DFT results

According to r²SCAN, Ti8SnGeN4O2 [Imm2] (-3.6% biaxial strain in the (001) plane) (remark: doubtful) has an energy relative to the unstrained structure of 38.95 meV/atom.
Experimentally, MnGeO3 (orthopyroxene, Pbca) has a density of 4.777 g/cm³ (calculated from lattice constants, X-ray diffraction). According to GGA-PBEsol, post-perovskite manganese metagermanate (remark: not the ground state) has a lattice constant a of 2.856 Å, a b-axis length of 9.622 Å, a c lattice constant of 7.024 Å, a density ρ of 6.041 g cm⁻³ and an average nearest-neighbor distance ⟨dNN⟩ of 1.960 Å.